Calculated properties

* La2AlTaO7 in Cmmm: DFT (PBEsol) volume 14.0 Å³/atom